Relaxed structures from a DFT study of the aqueous equilibrium [Rh(H2O)6]³⁺ + C2H4NO2⁻ ⇌ [Rh(C2H4NO2)(H2O)4]²⁺ + 2 H2O; ligand, in any protonation state: glycinate

They can include metastable forms and fragments. Learned potentials proposed many of the starting structures.

A dissolved species (2 C, 12 H, 1 N, 6 O and 1 Rh atoms, charge +2, singlet), relaxed in B3LYP-D4 in a continuum of water:
22
pbc="F F F"
Rh 0.497 0.08 -0.122
N -0.841 -1.035 0.905
C -2.203 -0.476 0.707
C -2.144 0.977 0.257
O -0.989 1.395 -0.193
O -3.136 1.698 0.28
H -0.806 -2.017 0.612
H -0.582 -1.01 1.898
H -2.797 -0.563 1.627
H -2.709 -1.042 -0.088
O 2.066 -1.297 0.033
O 1.822 1.298 -1.214
O 1.09 0.899 1.664
O -0.16 -0.803 -1.853
H 2.776 -1.132 -0.613
H 1.797 -2.223 -0.106
H 1.369 1.846 -1.879
H 2.311 1.924 -0.65
H 2.055 0.87 1.8
H 0.83 1.835 1.749
H 0.561 -0.974 -2.487
H -0.809 -0.251 -2.329

A dissolved species (2 C, 12 H, 1 N, 6 O and 1 Rh atoms, charge +2, singlet), relaxed in B3LYP-D4 in a continuum of water:
22
pbc="F F F"
Rh 0.301 -0.412 -0.096
N -1.368 0.287 0.802
C -1.435 1.763 0.642
C -0.068 2.348 0.318
O 0.845 1.497 -0.078
O 0.148 3.552 0.388
H -2.207 -0.158 0.414
H -1.328 0.032 1.795
H -1.841 2.233 1.547
H -2.099 2.001 -0.201
O -0.269 -2.425 -0.037
O -0.62 -0.155 -1.909
O 2.07 -1.076 -1.028
O 1.135 -0.634 1.766
H 0.233 -2.974 -0.666
H -1.208 -2.581 -0.242
H -0.293 0.632 -2.383
H -0.491 -0.908 -2.515
H 2.245 -0.635 -1.878
H 2.865 -0.925 -0.486
H 1.566 -1.499 1.894
H 1.816 0.039 1.95

A dissolved species (2 C, 12 H, 1 N, 6 O and 1 Rh atoms, charge +2, singlet), relaxed in B3LYP-D4 in a continuum of water:
22
pbc="F F F"
Rh 0.432 0.256 -0.083
N -1.588 0.252 -0.118
C -2.09 -0.973 0.556
C -1.02 -2.054 0.609
O 0.207 -1.663 0.372
O -1.292 -3.213 0.896
H -1.896 0.278 -1.097
H -1.963 1.093 0.333
H -2.358 -0.726 1.593
H -2.986 -1.356 0.049
O 2.536 0.181 0
O 0.345 0.743 1.909
O 0.421 -0.226 -2.075
O 0.617 2.292 -0.528
H 2.939 -0.054 -0.855
H 2.862 -0.483 0.632
H 0.66 0.02 2.482
H 0.888 1.522 2.133
H 0.489 -1.189 -2.219
H 1.162 0.172 -2.569
H 0.1 2.569 -1.306
H 1.535 2.559 -0.714

A dissolved species (2 C, 12 H, 1 N, 6 O and 1 Rh atoms, charge +2, singlet), relaxed in B3LYP-D4 in a continuum of water:
22
pbc="F F F"
Rh -0.117 0.079 -0.462
N 1.094 0.317 1.137
C 0.697 -0.638 2.204
C -0.724 -1.144 1.997
O -1.249 -0.933 0.818
O -1.323 -1.748 2.88
H 2.076 0.179 0.875
H 1.008 1.284 1.468
H 0.789 -0.173 3.194
H 1.362 -1.513 2.168
O -1.436 -0.276 -2.064
O 0.895 -1.649 -0.911
O 1.135 1.135 -1.763
O -1.084 1.805 0.072
H 0.324 -2.309 -1.347
H 0.872 1.071 -2.699
H -1.854 1.629 0.645
H -1.53 0.487 -2.663
H -2.338 -0.489 -1.767
H -1.428 2.3 -0.694
H 1.644 -1.503 -1.518
H 1.185 2.088 -1.568

A dissolved species with 12 outer waters (2 C, 36 H, 1 N, 18 O and 1 Rh atoms, charge +2, singlet), relaxed in B3LYP-D4 in a continuum of water:
58
pbc="F F F"
Rh 0.501 -0.036 0.145
N 1.795 0.31 1.661
C 1.478 -0.566 2.815
C 0.141 -1.266 2.643
O -0.483 -1.064 1.528
O -0.321 -2.011 3.515
H 2.76 0.127 1.335
H 1.755 1.309 1.921
H 1.46 0.012 3.75
H 2.251 -1.342 2.914
O -0.91 -0.553 -1.349
O 1.592 -1.717 -0.293
O 1.572 1.071 -1.274
O -0.583 1.627 0.695
H 0.992 -2.529 -0.317
H 1.887 0.474 -2.006
H -1.563 1.391 0.687
H -1.392 0.236 -1.717
H -1.633 -1.097 -0.924
H -0.476 2.329 0.009
H 2.001 -1.627 -1.19
H 0.993 1.79 -1.647
O -2.437 1.552 -2.085
H -2.915 1.477 -1.224
H -3.1 1.454 -2.784
O -2.924 -1.786 -0.084
H -3.62 -2.207 -0.611
H -2.631 -2.46 0.575
O 0 -1.925 -3.604
H -0.429 -1.542 -4.385
H -0.403 -1.462 -2.835
O 2.147 3.227 1.999
H 2.727 3.116 1.212
H 1.364 3.69 1.665
O -3.116 0.948 0.488
H -3.17 -0.031 0.424
H -3.784 1.238 1.156
O -4.958 1.76 2.343
H -4.549 2.16 3.127
H -5.567 2.44 2.014
O 3.705 2.473 -0.18
H 4.141 3.07 -0.806
H 2.976 2.039 -0.679
O 4.577 0.008 0.749
H 4.458 0.898 0.348
H 4.629 -0.599 -0.005
O 0.034 -3.828 -0.312
H -0.635 -3.791 0.412
H -0.485 -3.835 -1.131
O -0.203 2.995 -1.647
H -0.103 3.913 -1.942
H -1.061 2.661 -2
O 2.363 -0.962 -2.778
H 3.159 -1.091 -3.314
H 1.595 -1.338 -3.284
O -1.862 -3.609 1.716
H -1.443 -3.132 2.468
H -2.298 -4.388 2.094
